V6Al2C in Immm, neutral V vacancy (14-fold site), 36-atom cell by AM05 -> density of electronic states g(E) within roughly 0.4 eV on either side of the Fermi level 0.829 states/eV per atom
Ti in P6/mmm, W substituting for Ti (11-fold site), 1 in 48 by r2SCAN+D3(BJ)+SOC -> density of electronic states g(E) within roughly 0.4 eV on either side of the Fermi level 1.041 states/eV per atom